Simulation summary

Calculations on (allyl)(cyclopentadienyl)palladium adsorbed on α-cristobalite SiO2(101) with 4.9 single silanols per nm² (molecularly adsorbed at 0.61 per nm²) with ωB97M-V//r2SCAN+rVV10 (remark: the same calculation in r2SCAN+rVV10 missed its lab check) yield an E<sub>ads</sub> (negative for stable adsorption) of -0.79 eV. Calculations on N(CH<sub>3</sub>)<sub>2</sub>-covered Hf/N-terminated HfN(100) (in-plane cell area 1.03 nm²) with rev-vdW-DF2 (remark: not checked against measurements; the program warned about an electronic state) yield an integral formation energy per adsorbate at 1.0 nm⁻² coverage, vs. CH<sub>4</sub>(g), NH<sub>3</sub>(g) and H<sub>2</sub>(g) of 0.61 eV, an integral formation energy per adsorbate at 1.9 nm⁻² coverage, vs. CH<sub>4</sub>(g), NH<sub>3</sub>(g) and H<sub>2</sub>(g) of 0.57 eV, an integral formation energy per adsorbate at 2.9 nm⁻² coverage, vs. CH<sub>4</sub>(g), NH<sub>3</sub>(g) and H<sub>2</sub>(g) of 0.52 eV, an integral formation energy per adsorbate at 3.9 nm⁻² coverage, vs. CH<sub>4</sub>(g), NH<sub>3</sub>(g) and H<sub>2</sub>(g) of 0.52 eV, an integral formation energy per adsorbate at 4.9 nm⁻² coverage, vs. CH<sub>4</sub>(g), NH<sub>3</sub>(g) and H<sub>2</sub>(g) of 0.55 eV and an integral formation energy per adsorbate at 5.8 nm⁻² coverage, vs. CH<sub>4</sub>(g), NH<sub>3</sub>(g) and H<sub>2</sub>(g) of 0.89 eV. Calculations on the substitution of C<sub>6</sub>H<sub>4</sub>N<sub>3</sub>⁻ for H<sub>2</sub>O in aqueous [In(H<sub>2</sub>O)<sub>6</sub>]³⁺ to form [In(C<sub>6</sub>H<sub>4</sub>N<sub>3</sub>)(H<sub>2</sub>O)<sub>5</sub>]²⁺ (ligand, in any protonation state: benzotriazole) with ωB97M-V/SMD//B3LYP-D4 with 12 explicit outer waters (remark: this method missed its lab check; the method's mean absolute error on like measurements is 1.8 log units) yield a log10 of the stability constant at 25 °C of 5.2 and a standard Gibbs energy of reaction (Δ<sub>r</sub>G°) at 25 °C of -29.4 kJ mol⁻¹. Calculations on an O atom (bonded to 3 In and 1 Zn; 3.96 Å from the defect) at an O vacancy holding two H (charge +2; as one H on metal and a hydroxyl; the missing O was bonded to 2 In, 1 Ga and 1 Zn; nearest metals In at 1.6 Å, Ga at 2.4 Å, In at 2.5 Å, Zn at 2.8 Å and In at 3.7 Å) in a-InGaZnO (In:Ga:Zn = 4:1:1) with r2SCAN meta-GGA (remark: such values missed their lab check; a learned potential made the glass) yield a NQCC C_Q for ¹⁷O of 1.46 MHz and an asymmetry η<sub>Q</sub> of the quadrupole coupling tensor of 0.23. Calculations on the surface reaction PH<sub>3</sub>_ads → PH<sub>2</sub>_ads + H_ads on single-crystal Rh(211) with optB88-vdW//rev-vdW-DF2 (remark: not checked against measurements) yield an energy change of the surface reaction, each species adsorbed on its own of -0.88 eV. Calculations on Mo(PhMe)2 adsorbed on Mo(110) with optB88-vdW//rev-vdW-DF2 (remark: the same calculation in rev-vdW-DF2 missed its lab check on binding energies) yield a Gibbs adsorption energy within the harmonic approximation at 200 °C and 10 Pa of -0.70 eV, a Gibbs adsorption energy within the harmonic approximation at 300 °C and 10 Pa of -0.43 eV and a Gibbs adsorption energy within the harmonic approximation at 400 °C and 10 Pa of -0.16 eV. Calculations on the aqueous conversion of [Ba(C2O4)(H2O)8] (tricapped trigonal prismatic, singlet, ligand bound by 1 carboxyl O) to [Ba(C2O4)(H2O)5] (capped trigonal prismatic, singlet, ligand bound by 2 carboxyl O) (balanced by liquid water; ligand, in any protonation state: oxalate) with LC-ωPBE-D3(BJ)/SMD//B3LYP-D4 with no outer waters (remark: not checked against measurements) yield a ΔG° at 25 °C of -26.7 kJ mol⁻¹. Calculations on a (001)-oriented TiO<sub>2</sub>/HfO<sub>2</sub> superlattice in the rutile structure (3 and 1 cation planes in turn, stress-free, space group Imma, the ideal rutile cell's axes a ≤ b, single domain at 0 K and fixed strain) with r2SCAN+rVV10 with PBEsol's Born charges and ε∞ (remark: this method missed its lab check; undoped rutile TiO2 comes out much too soft) yield an avg. static dielectric constant κ of 130, a static k value (out of plane) of 256, a static κ along the a axis of 66.9, a static permittivity ε<sub>b</sub> of 66.9 and a static permittivity parallel to the c axis of 256. Calculations on the reaction Si-N + H2O → Si-OH + H-N of one molecule with one Si-N bond in amorphous SiOCN with 11 at.% H (Si<sub>40</sub>O<sub>40</sub>N<sub>18</sub>C<sub>10</sub>H<sub>14</sub> model) (one site selected as typical, initial bond length 1.76 Å, attacked Si linked to 2 O and 2 N, leaving-group N to 3 Si at 119° and 124° to the bond being broken) with PBE0-D3(BJ) on r2SCAN+rVV10 geometries (remark: the glass is a bond-switching model) yield a calculated zone-center band gap of the bare supercell before adding the molecule of 6.46 eV, a calculated Γ-point band gap of the supercell in the pre-reaction complex of 6.46 eV, a calculated supercell bandgap at the Γ point in the transition state of 6.44 eV and a calculated cell bandgap at the Γ point after the reaction of 6.38 eV. Calculations on MoO2Cl2 adsorbed on a full inhibitor layer of trimethoxy(propyl)silane (bound by Si(nPr)(OMe)3 + H* → SiC5H13O2* + CH4O; 1.8 per nm²) on TiN(111), with a full layer of O in the places of the next N, and H on one O in three (1.62 nm² cell, gas at 10 Pa) with transition-state theory on r2SCAN+rVV10 (remark: not checked against measurements; the adsorbed precursor is ionized, so this holds only at about one per cell; with estimated vibrations) yield a log10 θ<sub>eq</sub> of the intact molecule at 400 °C, neglecting reactions of -6.5. With HSE06 on r2SCAN geometries, we obtain for a Ga atom (bonded to 4 O at 1.83 to 1.86 Å) in amorphous InGaZnO4 (cooled at 270 K/ps) (defect-free, quenched sample 8) (remark: such values missed their lab check; a learned potential made the glass) a ⁷¹Ga QCC (C_Q) of -20.1 MHz. With a collision-limit estimate on ωB97M(2)//PBE0-D3(BJ), we obtain for the gas-phase reaction Cu(nacnac)(C2Me2) → Cu(nacnac) + butyne (C2Me2: 2-butyne, butyne: 2-butyne, nacnac: N,N'-dimethyl-2,4-pentanediiminato) (remark: not checked against measurements) a log10 of an upper bound on the high-pressure rate constant in s⁻¹ at 200 °C of 4.5, a log10 of an upper bound on the high-pressure rate constant in s⁻¹ at 300 °C of 6.9 and a log10 of an upper bound on the high-pressure rate constant in s⁻¹ at 400 °C of 8.7.